{"formula": "(111)-oriented SrTiO3/SrHfO3 perovskite superlattice", "case": "alternating 1 and 1 cation layers, zero stress, space group P21/c, pseudocubic axes with a ≤ b ≤ c", "xc": "r2SCAN+rVV10", "remark": "not checked against measurements", "lattice parameter along the a axis [Å]": 3.979, "b-axis length [Å]": 3.993, "lattice parameter c [Å]": 3.993, "volume per f.u. [Å^3]": 63.44, "average M–X–M angle between connected octahedra [°]": 164.2, "maximum lattice angle deviation from 90° [°]": 0.2}
{"formula": "elementary step Al(CH3)2F* + * → Al(CH3)F* + CH3* on Mo(321)", "xc": "RPBE//rev-vdW-DF2", "remark": "the top lies below the separated reactants or products", "energy barrier for the surface reaction from the adsorbed initial state [eV]": -0.02, "ETS relative to the gas-phase reactant [eV]": -1.31}
{"formula": "bare NiAl(110)", "case": "MoCl5 adsorbed on a full inhibitor layer of aniline (bound by aniline → C6H6N* + ½ H2; 4.3 per nm²), less one molecule per cell,, 0.92 nm² cell", "xc": "transition-state theory on rev-vdW-DF2//r2SCAN+rVV10", "remark": "not checked against measurements; the inhibitors move aside, over an unknown barrier; with estimated vibrations", "Arrhenius desorption activation energy of the intact molecule at 400 °C [eV]": 1.93, "log10(k_des/s⁻¹) for molecular desorption at 250 °C": -0.9, "log10(k_des/s⁻¹) for molecular desorption at 400 °C": 3.3, "log10(k_des/s⁻¹) for molecular desorption at 550 °C": 5.9}
{"formula": "3C-SiC (F-43m) with P on 3.12% of the C sites (1.5×10²¹ cm⁻³)", "case": "periodic array of neutral dopants, at the undoped r2SCAN lattice, site symmetry -43m", "xc": "r2SCAN", "remark": "not checked against measurements", "mean radius R1 of the first coordination shell of P [Å]": 2.140, "displacement Δr of P relative to the host lattice site [Å]": 0.00, "average bond length of the replaced host atom before doping [Å]": 1.887}
{"formula": "bare Ru(0001)", "case": "surface Ru atom (bonded to H and 9 Ru; level with the adsorbate-free surface's top heavy atom; one of 2 alike) beside the adsorbed product of the step C5H5* → C5H4* + H* (earlier: Cp is adsorbed alone), coverage 0.99 per nm²", "xc": "PBEsol ΔSCF on r2SCAN+rVV10 geometries", "remark": "its lab check passed, but had no case like this; the product may have lower forms", "EB(Ru 3d5/2) (EF = 0, calibrated to one experimental line) [eV]": 279.71, "XPS chemical shift of Ru 3d5/2 from the substrate component [eV]": -0.28}
{"formula": "(Dy, Ta) co-doped anatase TiO2 (1 Dy_Ti + 1 Ta_Ti in 8 f.u.)", "case": "lowest-energy configuration found, zero stress, space group P1, axes of the ideal anatase cell with a ≤ b", "xc": "r2SCAN+rVV10", "remark": "this method missed its lab check; functionals disagree on whether it's polar; the cell is polar, so this may be a frozen ferroelectric's response", "wavenumber of the soft transverse optical phonon polarised along a [cm⁻¹]": 137, "soft-mode frequency along the b axis [cm⁻¹]": 127, "wavenumber of the soft transverse optical phonon polarised along c [cm⁻¹]": 269, "relative weight of the soft mode in the phonon part of the permittivity (E ∥ a)": 0.20, "soft-mode fraction of the ionic dielectric tensor component ε_ion,bb": 0.22, "ratio of the soft-mode dielectric strength to the ionic permittivity along c": 0.19}
{"formula": "Si(100)-(2×1):H with H–Si–Si–H dimers", "case": "surface Si atom (bonded to 3 Si, and to Mo of the adsorbate; 0.1 Å above the adsorbate-free surface's top heavy atom) beside the adsorbed product of the step Si-H* + Mo(NtBu)2(NMe2)2 → Si-Mo(NtBu)2(NMe2)* + HNMe2, surface concentration Γ = 0.85 nm⁻²", "xc": "PBEsol ΔSCF on r2SCAN+rVV10 geometries", "remark": "its lab check passed, but had no case like this; the product may have lower forms", "Si 2p3/2 core-electron binding energy (CEBE) from the adsorbate-free substrate's vacuum level on a scale anchored to one measured line [eV]": 103.87, "XPS chemical shift of Si 2p3/2 from the substrate component [eV]": -0.12}
{"formula": "hexagonal Pd2As", "case": "relaxed using the r2SCAN functional", "xc": "LAK + Boltzmann transport with a constant mean free path", "remark": "not checked against measurements", "transverse Lorentz-force magnetoresistance Δρ/ρ (mean over three axes, B × MFP = 100 T nm) [%]": 2.0, "transverse Lorentz-force magnetoresistance Δρ/ρ (mean over three axes, B × MFP = 1000 T nm) [%]": 55, "longitudinal Lorentz-force magnetoresistance Δρ/ρ0 (three-axis mean, B × mean free path = 100 T nm) [%]": 0.81, "longitudinal Lorentz-force magnetoresistance Δρ/ρ0 (three-axis mean, B × mean free path = 1000 T nm) [%]": 16}
{"formula": "unsupported 8-cation-layer (001) slab cleaved from ferroelectric o-Hf0.5Zr0.5O2 (Pca21)", "case": "2 O removed per 26 Å² on each side and 2 F added for each one removed, polar axis along [001], Hf and Zr on alternating planes, faces identified by the as-cut polarization", "xc": "HSE06 on r2SCAN+rVV10 geometries", "remark": "not checked against measurements; the film left that phase as it relaxed, and what it became depends on the search", "surface excess energy per unit area, averaged over the top and bottom surfaces and referenced to the crystal and free HF and H2O at 0 K [J/m^2]": -1.583, "energy with respect to the bulk monoclinic (P21/c) phase and isolated HF and H2O molecules at 0 K [meV per cation]": -259.5, "difference in vacuum energy level, positively poled face minus negatively poled face [eV]": 0.00}
{"formula": "SiHCl3* ⟶ SiHCl2* + Cl* at the Si-terminated (011) facet of PtSi (lattice constants b < a < c)", "xc": "optB88-vdW//rev-vdW-DF2", "remark": "the same calculation in rev-vdW-DF2 missed its lab check; the saddle is mainly another motion than the bond's breaking", "energy barrier for the surface reaction from the adsorbed initial state [eV]": 0.49, "ETS relative to the gas-phase reactant [eV]": 0.00}
{"formula": "rutile cell of 8 TiO2 formula units in which 1 Be and 2 Sb occupy Ti sites", "case": "energetically most favorable arrangement found, no external stress, P1 space group, axes of the rutile parent cell with a ≤ b, single-domain fixed-cell response at 0 K", "xc": "PBEsol", "remark": "the same calculation in r2SCAN+rVV10 missed its lab check; the rutile cell is partly reconstructed; the cell is polar, so this may be a frozen ferroelectric's response; undoped rutile TiO2 comes out much too soft", "dielectric constant along b between fields of ±1 MV/cm": 41.1, "induced polarisation along the b axis at 1 MV/cm, in the stiffer sense [μC/cm²]": 3.39, "stored energy density at 1 MV/cm along the b axis for the stiffer field polarity [J/cm³]": 1.66, "change in polarization on applying 1 MV/cm along the softer of the ±b directions [μC/cm²]": 3.72, "charged energy density for a b-axis field of 1 MV/cm with the dielectrically softer polarity [J/cm³]": 1.88}
{"formula": "TiN(111) + 1 ML O (next-layer N sites) + 1/3 ML H (on O)", "case": "reaction O-H* + Mo(cht)(CO)3 → O-Mo(CO)3(cht·H)* (Mo(cht)(CO)3 = tricarbonyl(cycloheptatriene)molybdenum), 0.93 nm² surface unit cell, gas-phase pressure of 10 Pa", "xc": "transition-state theory on rev-vdW-DF2//r2SCAN+rVV10", "remark": "this method missed its lab check on sticking probabilities; a higher saddle may lie on the way; a lower path may exist; crowded by its periodic images; with estimated vibrations", "Arrhenius parameter Ea for the rate constant from the adsorbed state at 250 °C [eV]": 1.28, "log10(k/s⁻¹) from the adsorbed state at 250 °C": 1.0, "log10 of forward reaction events per site per second at 250 °C, disregarding the reverse reaction": -6.2}
{"formula": "surface reaction CH3C(N)N_ads → CH3CN_ads + N_ads on CoAl(110), Al/Co termination", "xc": "harmonic transition-state theory on optB88-vdW//rev-vdW-DF2", "remark": "the same calculation in rev-vdW-DF2 missed its lab check on barriers", "log₁₀ of the forward rate constant kf (s⁻¹) at 200 °C": 1.3, "log₁₀ of the forward rate constant kf (s⁻¹) at 300 °C": 3.5, "log₁₀ of the forward rate constant kf (s⁻¹) at 400 °C": 5.1, "lg(k_rev/s⁻¹) at 300 °C, site-normalised, unit coverages": -0.7}
{"formula": "gas-phase reaction SiH3(dmae) → SiH3 + dmae", "case": "dmae: 2-dimethylaminoethoxo", "xc": "PBE0-D3(BJ)", "remark": "not checked against measurements", "BDE at 298 K [kJ/mol]": 427.8, "reaction entropy at a temperature of 298 K and a pressure of 1 bar [J/(mol K)]": 182}
{"formula": "Ta in place of one Ir atom in the top plane of the Ir(111) surface", "xc": "rev-vdW-DF2", "remark": "this method missed its lab check on pure metals", "substitution energy of Ta for Ir relative to bulk Ta and bulk Ir [eV]": -1.99, "segregation energy E_seg with respect to the same type of site at a depth of 4.4 Å (negative if this site is favoured) [eV]": 0.25}
{"formula": "the reaction Ti(CH3)2Cp2* + H* → Ti(CH3)Cp2* + CH4* on Al-terminated Al3Ti(110)", "xc": "harmonic transition-state theory on rev-vdW-DF2", "remark": "this method missed its lab check on barriers", "log₁₀(k1/s⁻¹), forward step, per site with θ = 1 for each adsorbed reactant, T = 200 °C": -0.5, "log₁₀(k1/s⁻¹), forward step, per site with θ = 1 for each adsorbed reactant, T = 300 °C": 2.0, "log₁₀(k1/s⁻¹), forward step, per site with θ = 1 for each adsorbed reactant, T = 400 °C": 3.8, "lg(k_rev/s⁻¹) at 300 °C, site-normalised, unit coverages": -7.2}
{"formula": "interstitial O in amorphous Ga-Zn oxide (Ga:Zn = 2:1)", "case": "at a site where it rests at charge 0 as a peroxide ion, with O bonded to Ga at 1.90 Å, Zn at 2.15 Å, Zn at 2.31 Å, and O bonded to Zn at 2.01 Å, Zn at 2.04 Å", "xc": "HSE06", "remark": "a learned potential made the glass; not checked against measurements, and a related check on crystals missed; the RPA puts such levels lower in energy; one site in one model", "trap depth Ec − Et (0/2-) [eV]": 1.58}
{"formula": "bare Rh(111)", "case": "F atom (bonded to C; one of 3 alike) of intact adsorbed CF3, coverage 1.01 per nm²", "xc": "r2SCAN+rVV10", "F–C bond length [Å]": 1.36, "vertical offset Δz from the highest non-H atom of the pre-adsorption surface [Å]": 2.7}
{"formula": "HBr adsorption on fluorinated rutile-phase TiO2(110) (5.2 F_t and 5.2 F_br per nm²)", "case": "molecularly adsorbed at 0.87 per nm²", "xc": "r2SCAN+rVV10", "remark": "the surface is metastable, as it has a lower form", "surface deformation energy [eV]": 0.01, "adsorbate deformation energy [eV]": 0.00, "interaction term of the adsorption energy, with adsorbate and surface in their deformed geometries [eV]": -0.23, "nonlocal dispersion contribution to the adsorption energy [eV]": -0.12, "ΔZPE of adsorption [eV]": 0.03, "top harmonic vibrational wavenumber of the adsorbate [cm⁻¹]": 2597}
{"formula": "gas-phase bond fission HSCH2CH2SH → 2 CH2SH", "case": "parent molecule: 1,2-ethanedithiol", "xc": "ωB97M-V//ωB97X-D3(BJ)", "remark": "not checked against measurements", "BDE at 0 K [eV]": 3.28}
{"formula": "Al7 In1 N8", "sg": "Cm", "case": "interstitial lithium atom, atomically ordered alloy", "xc": "DD-RSH-CAM", "remark": "a lower state may be missing; this method missed its lab check", "highest stable charge state [e]": 1, "lower end of the stable charge-state range [e]": 0.00}
{"formula": "a-Al2O3 on a-InGa3Zn2O8", "case": "Al atom (bonded to 5 O at 1.75 to 2.07 Å; 2.2 Å from the defect's centre; 2.9 Å into the amorphous Al2O3 from the interface) at an O vacancy (charge +2; 5.2 Å into the amorphous Al2O3 from the interface) in a stack", "xc": "HSE06 ΔSCF", "remark": "atoms' shifts narrowly missed their lab check; one small model of the interface; the frozen core made Al's shifts 12% off in test molecules", "Al 2p chemical shift from the average binding energy in the bulk-like region of the amorphous Al2O3 in the absence of the defect [eV]": 1.29}
{"formula": "gas-phase reaction ScCl2I → ScCl2 + I", "xc": "r2SCAN-D4//PBE0-D3(BJ)", "remark": "not checked against measurements", "BDE at 298 K [kJ/mol]": 354.2}
{"formula": "dimer opening by HF2⁻ in water at the Si-Si bond of SiH-Si (silicon cluster model: Si9 cage from Si(100), H-terminated)", "case": "3 added explicit waters, c(etchant) = 1 mol/L, along the associative path", "xc": "ωB97M-V/SMD//B3LYP-D4", "remark": "this method missed its lab check", "reactant-complex free energy at 25 °C, referenced to the free reactants [kJ/mol]": 29.0, "relative Gibbs energy of TS1 (Si-F formation, 25 °C, separated reactants taken as zero) [kJ/mol]": 71.0, "free energy of intermediate 1 (adduct) at 25 °C with respect to the separated reactants [kJ/mol]": 61.0, "free energy of intermediate 2, with the bond cleaved and a new group on the centre, relative to the isolated reactants at 25 °C [kJ/mol]": 67.1, "G(TS3, H transfer) − G(isolated reactants) at 25 °C [kJ/mol]": 73.5, "relative Gibbs energy of the post-reaction complex (25 °C, separated reactants as zero) [kJ/mol]": -61.6}
{"formula": "an isolated pair of neutral Rb and Lu atoms", "case": "lowest electronic state found, relative to the separate atoms", "xc": "scalar-relativistic PBE0", "remark": "not checked against measurements", "potential energy of interaction with the atoms 1.4 Å apart [eV]": 45.39, "potential energy of interaction with the atoms 1.5 Å apart [eV]": 32.00, "potential energy of interaction with the atoms 1.6 Å apart [eV]": 22.70, "potential energy of interaction with the atoms 1.8 Å apart [eV]": 11.74, "potential energy of interaction with the atoms 2 Å apart [eV]": 6.234, "potential energy of interaction with the atoms 2.2 Å apart [eV]": 3.378}
{"formula": "oxygen vacancy with incorporated fluorine near the interface between amorphous SiO2 and the amorphous InGaZnO4 beneath it", "case": "2.2 angstroms inside the InGaZnO4 (amorphous) from interface 2", "xc": "r2SCAN", "remark": "one site in one model; the defect moves or rebonds away from this site; an unsure charge correction; a lower structure may be missing; not checked against measurements", "reaction energy for defect passivation using F2 molecules as source or sink of atoms, Fermi level at the middle of the amorphous InGaZnO4 band gap (exothermic negative) [eV]": -3.47, "energy of reaction for passivation from HF with 1/2 H2 given off, Fermi energy at midgap of amorphous InGaZnO4 (negative = exothermic) [eV]": -0.65}
{"formula": "La,Ge-codoped t-Hf0.5Zr0.5O2 (P42/nmc) with 12.5% La and 6.25% Ge on the cation sublattice and 3.12% of O sites vacant for charge compensation", "case": "zero stress, one Hf13Zr13La4Ge2O62 special quasirandom structure (SQS)", "xc": "r2SCAN+rVV10", "remark": "this method missed its lab check; the tetragonal cell is distorted, and is tetragonal only on average; linear only in small fields; the atoms moved further after the cell was relaxed, which leaves some stress", "tr(ε^S)/3 (static, relative)": 27.3, "minimum principal static dielectric constant (clamped, constant strain)": 23.1, "middle principal static relative permittivity at fixed strain": 25.4, "highest principal static relative permittivity at constant strain": 33.3}
{"formula": "Sc2Ir5SiB2", "sg": "P4/mbm", "case": "r2SCAN structure", "xc": "PBEsol", "average Fermi velocity [×10⁵ m/s]": 4.99}
{"formula": "B1 Ir3 Sc1", "sg": "Pm-3m", "case": "relaxed using the r2SCAN functional", "xc": "PBEsol + Boltzmann transport with a constant mean free path", "remark": "the same calculation in r2SCAN missed its lab check", "apparent charge-carrier density from the modulus of the mean Hall constant at 295 K [×10²² cm⁻³]": 13.5, "μH/λ at 295 K (mean free path λ in nm) [cm²/Vs]": 0.334}
{"formula": "gas-phase dissociative electron attachment e⁻ + InCl3(NCMe) → InCl2(NCMe) + Cl⁻", "case": "NCMe: acetonitrile", "xc": "PBE0-D3(BJ)//ωB97X-D3(BJ)", "remark": "not checked against measurements", "thermochemical threshold Eth(0 K) [eV]": 0.39}
{"formula": "aq. reaction producing H2O + Ge(OH)2(GeH3)2 from H2O2 + GeH(OH)(GeH3)2", "case": "in pure water, 1 M undissociated molecules, continuum solvation only", "xc": "LC-ωPBE-D3(BJ)/SMD//B3LYP-D4", "remark": "checked against only a few measurements", "Gibbs free energy change for the reaction at 25 °C [kJ/mol]": -376.2}
{"formula": "a-Si3N4 with 4.3 NH2/nm² and 4.3 NH/nm²", "case": "HfCl4 adsorbed on a full inhibitor layer of butylamine (bound by BuNH2 → C4H11N*; 1.7 per nm²), surface cell area 1.16 nm²", "xc": "rev-vdW-DF2//r2SCAN+rVV10", "remark": "not checked against measurements; one patch of a glass that a learned potential made; the slab has a lower form", "ΔE_ads for the molecularly adsorbed state (negative = stable) [eV]": -2.09}